r2SCAN+rVV10 gives C12H8Br2CoN4 in Pnnm a volume of 13.1 Å³/atom.

r2SCAN predicts that Hf9InSn2 in P4/mmm has a zz component of the In electric-field-gradient tensor in its principal axis system of -0.68 ×10²¹ V/m², an asymmetry parameter of the electric field gradient at In of 0.00, an abs(C_Q) for In of 12.6 MHz, a highest ν_NQR(In) of 2.11 MHz, a zz component of the Sn electric-field-gradient tensor in its principal axis system of -0.42 ×10²¹ V/m² and an asymmetry parameter of the electric field gradient at Sn of 0.00.

r2SCAN+rVV10 gives Sr6BiSb2I3 in C2/m an abs(C_Q) for Sb of 79.3 MHz and a highest ν_NQR(Sb) of 23.8 MHz.

HSE06 predicts that C15H30O4 in P1 has a calculated minimum direct band gap of 7.01 eV and a calculated band gap including spin-orbit coupling of 6.89 eV.

r2SCAN gives DyRhIn5 in P4/mmm a width of the energy range where the principal components of Re ε differ in sign of 0.00 eV and an average interband ε₂ between 800 and 2500 nm of 29.

r2SCAN+rVV10 predicts that C30H24N4 in P-1 has a B/G ratio of 2.26, a longitudinal sound velocity of 3.54 km/s, a transverse wave speed c_T of 1.87 km/s, a Debye velocity of 2.09 km/s, a Debye temperature of 296 K and a κ_ph,min of 0.92 W/m·K.

r2SCAN predicts that SrMgGaAl2 in Imm2 has a N_4d(E_F) of Sr in states/(eV·Sr atom) of 0.32, a N_4s(E_F) of Ga in states/(eV·Ga atom) of 0.018, a N_4p(E_F) of Ga in states/(eV·Ga atom) of 0.30 and a N_3p(E_F) of Al in states/(eV·Al atom) of 0.22.

r2SCAN gives Y2CoRhO6 in P21/c a r2SCAN band gap without spin-orbit coupling of 1.09 eV.

r2SCAN+rVV10 predicts that CsCuNpSe3 in Cmcm has a volume of 28.8 Å³/atom.

r2SCAN+rVV10 gives K2Y2TeS6 in C2/m a zz component of the Te electric-field-gradient tensor in its principal axis system of -5.31 ×10²¹ V/m² and an asymmetry parameter of the electric field gradient at Te of 0.45.

r2SCAN shifted to the HSE06 gap gives La3CmO4Cl4 in Pmm2 an E_onset (direct absorption, α = 1/μm) of 5.94 eV, a calculated energy difference ΔE (absorption onset minus band gap) of 0.34 eV, an E_onset (direct absorption, α = 10/μm) of 6.60 eV, an α at 589 nm (direct transitions only) of 0.00 per μm and an ideal solar cell efficiency for a 0.5 μm thick absorber with direct absorption only of 0.0 %.

r2SCAN predicts that Y4AuGa3 in Pmm2 has a width of the energy range where the principal components of Re ε differ in sign of 0.00 eV and an average interband ε₂ between 800 and 2500 nm of 33.

r2SCAN gives Ag5Au7 in C2/m a density of states at the Fermi energy including spin-orbit interaction of 0.25 per eV per atom.

r2SCAN gives CeCuOS in P4/nmm an abs(C_Q) for O of 0.554 MHz, a highest ν_NQR(O) of 0.159 MHz, a zz component of the S electric-field-gradient tensor in its principal axis system of -1.10 ×10²¹ V/m², an asymmetry parameter of the electric field gradient at S of 0.23, an abs(C_Q) for S of 1.85 MHz and a highest ν_NQR(S) of 0.933 MHz.

r2SCAN predicts that Hf2AuSb3 in P-4m2 has an interband ε_2 at 3 eV of 16 and an interband ε_2 at 5 eV of 12.

r2SCAN gives KPtSn3 in I4mm a first-neighbor distance r(Pt–Sn) of 2.62 Å and a first-neighbor distance r(K–Sn) of 3.59 Å.